DFT results

(110) surface of tungsten with a 2×1 superstructure of oxygen in threefold hollows at half-monolayer coverage, surface W atom (bonded to 2 O and 10 W, and to S of the adsorbate; 1.1 Å below the adsorbate-free surface's top heavy atom) beside reacted EtSH (split into C2H5S (on W) and H (on W)), adsorbed at an areal density of 0.88/nm²; r²SCAN+rVV10 (remark: other products may be lower); d_min(W–O): 2.06 Å; W-O bond length (max): 2.10 Å; shortest W-W bond distance: 2.69 Å; length of the longest tungsten–tungsten bond: 3.19 Å; W(surface)-S(adsorbate) bond distance: 2.51 Å